DFT results

Crystal & Symmetry & Case & Functional & Remark & Result \\
\hline
K2NaRhF6 (potassium sodium rhodium fluoride) & Fm-3m & (110) surface plane, 5.9 Å film & HSE06 hybrid DFT & - & mean NN distance 2.126 Å; height difference between the highest and lowest nuclei in the film 5.230 Å; minimum distance between any two atoms 1.938 Å \\
Pb$_2$CdS$_3$(001) slab & Immm & 6.1 Å thick film & r2SCAN meta-GGA & - & mean NN distance 2.759 Å; height difference between the highest and lowest nuclei in the film 3.925 Å; minimum distance between any two atoms 2.695 Å \\
CaRhSiN & P4/nmm & (100) surface, 7.7 Å film & r2SCAN meta-GGA & - & mean NN distance 2.006 Å; height difference between the highest and lowest nuclei in the film 6.003 Å; minimum distance between any two atoms 1.657 Å \\
Fe$_3$Pt$_2$Ni(100) slab & C2/m & 12.8 Å thick film & r2SCAN meta-GGA & - & mean NN distance 2.534 Å; height difference between the highest and lowest nuclei in the film 10.70 Å; minimum distance between any two atoms 2.501 Å \\
GdPt2In & P63/mmc & (10-10) surface, 3.9 Å film & DFT (PBEsol) & - & mean NN distance 2.649 Å; height difference between the highest and lowest nuclei in the film 2.414 Å; minimum distance between any two atoms 2.619 Å \\
BaAuO$_2$(11$\bar{2}$0) slab & R$\bar{3}$m & 8.4 Å thick film & r2SCAN meta-GGA & - & mean NN distance 2.080 Å; height difference between the highest and lowest nuclei in the film 6.131 Å; minimum distance between any two atoms 1.890 Å \\
okayamalite (Ca$_2$B$_2$SiO$_7$) & - & (100) surface plane, 10.6 Å thick film & HSE06 hybrid DFT & - & mean NN distance 1.590 Å; height difference between the highest and lowest nuclei in the film 9.511 Å; minimum distance between any two atoms 1.313 Å \\
alpha-cristobalite germania(101) slab & P4$_1$2$_1$2 & 4.1 Å thick film & HSE06 hybrid DFT & - & mean NN distance 1.756 Å; height difference between the highest and lowest nuclei in the film 2.493 Å; minimum distance between any two atoms 1.741 Å \\
CsCl$_2$(110) slab & I4/mmm & 10.0 Å thick film & HSE06 hybrid DFT & - & mean NN distance 2.779 Å; height difference between the highest and lowest nuclei in the film 6.838 Å; minimum distance between any two atoms 2.063 Å \\
Mg3RhCu2 & P-3m1 & (10-10) surface, 3.8 Å film & r2SCAN meta-GGA & - & mean NN distance 2.513 Å; height difference between the highest and lowest nuclei in the film 2.926 Å; minimum distance between any two atoms 2.460 Å \\
ZrSn$_3$S$_7$Se & Pm & two-dimensional (2D) nanosheet, 1L nanosheet & HSE06+D3 & - & mean NN distance 2.557 Å; thickness between the outermost atoms 3.072 Å; unit-cell edge length a 3.664 Å; cell length b 12.75 Å \\
Au$_8$In$_2$Ge(001) slab & Immm & 5.9 Å thick film & r2SCAN meta-GGA & - & mean NN distance 2.761 Å; height difference between the highest and lowest nuclei in the film 4.416 Å; minimum distance between any two atoms 2.677 Å \\
Ba$_2$HgO$_2$Br$_2$(010) slab & C2/m & 4.2 Å thick film & HSE06 hybrid DFT & - & mean NN distance 2.465 Å; height difference between the highest and lowest nuclei in the film 2.488 Å; minimum distance between any two atoms 1.968 Å \\
Au$_2$Zn$_2$Al(010) slab & Cmc2$_1$ & 13.7 Å thick film & DFT (PBEsol) & - & mean NN distance 2.596 Å; height difference between the highest and lowest nuclei in the film 12.59 Å; minimum distance between any two atoms 2.500 Å \\
marcasite-type ruthenium dinitride(100) slab & - & 8.1 Å thick film & DFT (PBEsol) & - & mean NN distance 1.507 Å; height difference between the highest and lowest nuclei in the film 6.681 Å; minimum distance between any two atoms 1.226 Å \\
PtCu$_4$(101) slab & I4/mmm & 10.8 Å thick film & r2SCAN meta-GGA & - & mean NN distance 2.476 Å; height difference between the highest and lowest nuclei in the film 9.978 Å; minimum distance between any two atoms 2.416 Å \\
Fe$_3$Ir & - & (100) slab, thickness ≈ 8 Å, indexed as {0001} in the underlying hexagonal cell, Mn substituted for the outermost Fe & DFT (PBEsol) & doubtful & mean NN distance 2.465 Å; thickness between the outermost atoms 6.049 Å; substituent–host NN distance in the slab 2.447 Å \\
MgRhZn & - & (001) film, about 14 Å thick (on the ordered crystal's own axes), with In for the outermost Mg & DFT (PBEsol) & - & mean NN distance 2.591 Å; thickness between the outermost atoms 11.77 Å; substituent–host NN distance in the slab 2.741 Å \\
Ag3O4 & - & (010) film, about 9 Å thick, with S for the outermost O & DFT (PBEsol) & - & mean NN distance 2.066 Å; thickness between the outermost atoms 8.678 Å; substituent–host NN distance in the slab 2.282 Å \\
Pd$_5$BiSe$_2$ & I4/mmm & two-dimensional (2D) nanosheet, 1L nanosheet & r²SCAN+D3(BJ) & - & mean NN distance 2.572 Å; thickness between the outermost atoms 6.739 Å; unit-cell edge length a 4.123 Å \\
Sr$_2$Ga$_3$(100) slab & Fdd2 & 13.0 Å thick film & r2SCAN meta-GGA & - & mean NN distance 2.831 Å; height difference between the highest and lowest nuclei in the film 12.25 Å; minimum distance between any two atoms 2.507 Å \\
HfSiC$_2$(010) slab & Pmc2$_1$ & 12.4 Å thick film & HSE06 hybrid DFT & - & mean NN distance 1.942 Å; height difference between the highest and lowest nuclei in the film 10.13 Å; minimum distance between any two atoms 1.859 Å \\
Fe$_2$Co$_2$Ge & - & (0001) slab, thickness ≈ 12 Å, indices referred to the ordered cell, Mn substituted for the outermost Fe & DFT (PBEsol) & - & mean NN distance 2.388 Å; thickness between the outermost atoms 11.46 Å; substituent–host NN distance in the slab 2.476 Å \\
Pt5Ag & P4/mmm & (110) surface, 9.8 Å film & r2SCAN meta-GGA & - & mean NN distance 2.741 Å; height difference between the highest and lowest nuclei in the film 8.162 Å; minimum distance between any two atoms 2.699 Å \\